| compound | space group | system | method | remark | surface energy per unit area [J m⁻²] |
|---|---|---|---|---|---|
| CaCdGe | P-62m | (20-21) surface | r2SCAN | - | 0.9 |
| Be2GeSiP4 | I-4 | (123) surface | r2SCAN+rVV10 | may be polar | 1.5 |
| Sc6CoSb2 | P-62m | (10-10) face | r2SCAN | - | 1.1 |
| Co2CuGe2 | Pmma | (0 1 1) face | r2SCAN | - | 1.5 |
| BaAgO2 | P4/mmm | (112) surface | r2SCAN | - | 0.8 |
| PdCu5Al2 | Pbam | (2 0 1) face | r2SCAN | - | 1.5 |
| Pb2TeO5 | C2/c | (1 0 0) face | r2SCAN | - | 0.3 |
| Cu2SiTe2Se | Cc | (1 1 1) face | r2SCAN+rVV10 | - | 0.5 |
| Ta5Ge3B | P6_3/mcm | (11-20) face | r2SCAN | - | 2.0 |
| C40 TaSi2 | P6_422 | (11-21) face | r2SCAN+rVV10 | - | 2.4 |
| Chevrel-phase PbMo6S8 | - | (10-11) face | r2SCAN | - | 0.4 |
| LaPdSi2 | Cmcm | (1 1 0) face | r2SCAN | - | 1.3 |
| Fe3Si | P4/mmm | (1 1 1) face | r2SCAN | - | 2.1 |
| TaNbO5 | Pnma | (201) surface | r2SCAN | may be polar | 1.3 |
| TaI2Cl2 | Immm | (0 3 1) face | r2SCAN+rVV10 | - | 0.1 |
| Nb2C | Pbcn | (1 2 1) face | r2SCAN | - | 2.8 |